With DFT (PBEsol), we obtain for Na3TaS4 (sodium tantalum sulfide) (I-42m) a theoretical electronic band gap of 2.73 eV.